Calculated properties

| Crystal | Method | Remark | Total energy with respect to the Cmcm structure [meV atom⁻¹] |
|---|---|---|---|
| 2H-Si | LDA (VWN) | doubtful: it includes the strain energy of another functional's geometry | -89.31 |